First-principles data

At the rev-vdW-DF2 level, the reaction Rh(C2H4)2(acac)* → Rh(C2H4)2* + acac* on Rh(211) precovered with 7.9 NH per nm² (1.78 nm² cell, acac: acetylacetonate) (remark: this method missed its lab check on clean surfaces' barriers) shows an activation barrier relative to the adsorbed reactant of 1.88 eV and a TS energy vs. gas-phase reactant of 0.63 eV.